Within r2SCAN meta-GGA, neutral interstitial O in La14InAl [P4/mmm] (32-atom cell, from the pure elements) is found to have a formation energy of -5.80 eV. Within HSE06 hybrid DFT, a neutral Cu-on-Se antisite (site 1 of 3) in Ba2ThCu2Se5 [C2/m] (30-atom cell) is found to have a theoretical widest gap near the Fermi level of 1.404 eV and a theoretical gap between filled and empty levels of 0.000 eV. A Fe-on-Mn substitution in MnPdTe [R3m] (1 in 8) was studied in DFT (PBEsol), where its substitution energy equals 0.89 eV. A nanosheet of ZrSn4S10 [C2/m] (2 layers) was studied in r²SCAN+D3(BJ)-ATM, where its hole mass (harmonic mean over directions) equals 0.406 m_e. Within PET-OMat-S (machine-learned potential), a neutral P-site vacancy in HfNi4P2 [P4_2/mnm] (28-atom cell, from the pure elements) is found to have a formation energy of 3.08 eV. Within DFT (PBEsol), Y2Ge3 [C2/m] is found to have a density of states within about 0.4 eV of the Fermi level of 0.363 states/eV per atom. Ca2ZnCdAsP [Pm] was studied in r2SCAN meta-GGA, where its electron effective mass equals 0.34 m_e. Within MACE-MPA-0 (machine-learned potential), the Ba2Cu2O3(100) surface [C2/m] (6.5 Å film) is found to have a surface energy of 0.54 J/m2. Within N12, the Tl2HSBr(100) surface [P2_1/m] (12.0 Å film) (remark: doubtful: it includes the strain energy of another functional's geometry) is found to have a surface energy of 0.02 J/m2. Within DFT-LDA, Zr2Si [I4/mcm] is found to have a density of states within about 0.4 eV of the Fermi level of 0.620 states/eV per atom. Within mBEEF, the MgVN2(10-10) surface [R-3m] (5.0 Å film) is found to have a work function of 3.81 eV. A neutral Sc interstitial in Cs2RbScAt6 [Fm-3m] (30-atom cell) was studied in r2SCAN meta-GGA (remark: doubtful), where its largest spin moment on one atom equals 0.893 μB.